Calculated properties

We ran r2SCAN meta-GGA on SnPt<sub>4</sub>La<sub>2</sub>Si<sub>3</sub> in P-4m2 and found that its spectral position of the reflectivity minimum is 540 nm and its minimum reflectance of the dip is 43 %.